Calculated properties

compound; space group; system; functional; remark; result
the gas-phase reaction [InH3]2 → 2 InH3; -; -; a collision-limit estimate on PBE0-D3(BJ); not checked against measurements; "upper bound on log10(k∞/s⁻¹) at 200 °C 5.6; upper bound on log10(k∞/s⁻¹) at 300 °C 7.4; upper bound on log10(k∞/s⁻¹) at 400 °C 8.7"
LiIrAl2; Fm-3m; -; r2SCAN + Boltzmann transport with electron-phonon scattering; this method missed its lab check on Hall coefficients for a constant mean free path; "ordinary Hall effect (OHE) coefficient at 295 K (weak field, negative for electrons) 0.963 ×10⁻¹⁰ m³/C; 295 K carrier Hall mobility (phonon scattering only) 9.9 cm²/Vs"
the aqueous cleavage of the Si-N bond of SiH2(NH2)-NHSiH3 (a cluster model of hydrogen-rich nitride or polysilazane) by HF with H3O⁺; -; 3 further explicit waters, etchant at 1 mol/L, its parts already together, associative path; LC-ωPBE-D3(BJ)/SMD//B3LYP-D4; "this method missed its lab check; probably overstates the barrier, as another protonated group would leave first; ωB97M-V's Si-N barriers are far below those from measured etch rates"; "effective activation Gibbs energy at 25 °C (maximum rise above the lowest preceding minimum, reactants included) 22.7 kJ/mol; log10 of the pseudo-first-order Eyring rate constant per bond in s⁻¹ at 25 °C and 1 mol/L preassociated etchant 8.8"
Ru(0001) surface, no adsorbates or surface termination groups; -; "reaction Cl* + SiH3* → SiH3Cl (ligand's removal by a reducing agent's fragment; following SiH3Cl → SiH3* + Cl*; the grafted Si is bonded to three Ru of the surface), 1.01 nm² cell"; RPBE//r2SCAN+rVV10; "not checked against measurements; other bonds change too"; "reaction energy including product desorption 2.35 eV; reaction energy ΔE before by-product desorption, products adsorbed 0.39 eV; ΔE_des of the gaseous product 1.95 eV"
amorphous HfO2 with 6.7 F per nm²; -; etch step HCl(g) → Cl (on 1 Hf) + H (on 1 O) (HCl splitting its H-Cl bond, starting over Hf and O), 1.19 nm² cell; RPBE//r2SCAN+rVV10; "not checked against measurements; one patch of a glass that a learned potential made; the surface is metastable, as it has a lower form"; "adsorption energy of the unreacted molecule (negative = exothermic) 0.01 eV; energy change from the separated reactants to the product -0.42 eV"
gas-phase reaction AlH2(vinyl) → AlH3 + C2H2; -; -; CCSD(T)//PBE0-D3(BJ); not checked against measurements; reaction enthalpy change, ΔH_rxn (298 K) 177.8 kJ/mol
beta-Ga2O3; C2/m; Ni-for-Ga substitution, on the Ga site with 6 O neighbours at a mean 2.00 Å, net spin 1 μB at charge 0 and 2 μB at charge -1; HSE06 + one-dimensional multiphonon theory; "a lower electronic state was found; the host also self-traps holes; from an extrapolated curve; other routes probably dominate; such values missed their lab check badly, and real capture can be far faster"; "hole capture cross section by direct multiphonon emission at 300 K for the defect in charge state -1 3.8e-15 cm²; hole capture cross section by direct multiphonon emission at 150 K for the defect in charge state -1 4.5e-15 cm²; hole capture cross section by direct multiphonon emission at 450 K for the defect in charge state -1 4.4e-15 cm²; direct multiphonon rate coefficient for hole capture at T = 300 K into the defect with initial charge q = -1 2.3e-08 cm³/s; thermal activation energy of σ_p near 300 K, hole capture by the defect in charge state -1 0.00 eV"
amorphous oxide with a metal composition of In:Ga:Zn = 4:1:1; -; O atom (bonded to 2 In and 1 Ga at 1.80 to 2.14 Å), defect-free, quenched sample 4; LAK on r2SCAN geometries; "such values missed their lab check; a learned potential made the glass"; nuclear quadrupole coupling constant C_Q of ¹⁷O 4.66 MHz
amorphous InGaZnO4 (cooled at 270 K/ps); -; "In atom (with a share of the trapped electrons; neighbours O at 2.04, 2.14, 2.32 and 2.46 Å; nearest metal In at 2.84 Å; 3.39 Å from the defect) at interstitial H (charge -1; as a hydroxyl; nearest metals Ga at 2.3 Å, Ga at 2.3 Å, Zn at 2.4 Å, Zn at 2.5 Å and In at 3.2 Å)"; HSE06 ΔSCF on r2SCAN geometries; "not checked against measurements; a learned potential made the glass; metals trap two of the electrons, and in HSE06 such forms are almost never as stable as charge +1; includes a lasting rearrangement of the glass; without the cell's charged background, about 0.2 eV higher per unit of positive charge"; In 3d core-level binding energy shift relative to the In average in the defect-free film -0.43 eV
Si DB with three O nearest neighbours near the interface of SiO2/4H-SiC, polar faces; -; 4.6 Å into the amorphous SiO2 from interface 1, the Si face, (0001), of 4H-SiC against SiO2, total charge 0, reaction: Si-Cl + H2O → Si-OH + HCl; r2SCAN meta-GGA; "one path at one site in one model; an end point may not be fully relaxed; the path dips below its end; the products have a lower arrangement; not checked against measurements"; final-state energy E_FS measured from the neutral passivated site and gas-phase H2O at infinite separation -0.18 eV
gaseous SeOF3; -; name: trifluorooxoselenium; CCSD(T)//ωB97X-D3(BJ); not checked against measurements; "IE_v 11.92 eV; adiabatic ionization energy 10.02 eV; electron affinity (vertical) 4.09 eV; E(neutral) − E(anion) at the anion's equilibrium geometry 5.83 eV"
cubic SrTiO3; Pm-3m; As on Sr's site; r2SCAN with HSE06 band edges; a further charge may be stable; "max. stable charge state q 1 e; lowest stable charge state 0.00 e"
CuAl (001) surface; C2/m; outer planes as cut: AlCu/Al/Cu/Cu at depths of 0.0/0.1/1.3/1.4 Å, axes: 12.1 × 4.1 × 6.9 Å; r2SCAN+rVV10//rev-vdW-DF2; not checked against measurements; work function 3.99 eV
fourth transition state in the aqueous cleavage of the Si-O bond of SiF3-OSi(OH)2F (a cluster model of SiO2) by HF with H3O⁺; -; "3 further explicit waters, etchant at 1 mol/L, its parts already together, associative path; at this point: Si-O breaks"; ωB97M-V/SMD//B3LYP-D4; -; "Wiberg bond index of the Si–O bond to the leaving group 0.04; IAO atomic charge at the Si centre 2.08 e; charge of the departing O atom in the intrinsic atomic orbital basis -0.89 e"
P42/nmc tetragonal Hf0.5Zr0.5O2, Be on 3.12% of cation sites, compensating O vacancies on 1.56% of O sites; -; clamped to the polar phase's (001) plane at 0% biaxial strain, in its own lowest orientation, one quasi-random Zr16Hf15BeO63 cell; r2SCAN+rVV10; the tetragonal cell is distorted, and is tetragonal only on average; "O effective coordination number 3.1; mean bond distance of O to its bonded neighbours 2.107 angstrom"
bixbyite In2O3; Ia-3; Sn on In's site, on the 8a site with 6 O neighbours at a mean 2.18 Å; DD-RSH-CAM; -; "Sn–O nearest-neighbour bond length for charge +1 2.08 angstrom; off-center distance of the Sn dopant, charge state +1 0.00 angstrom"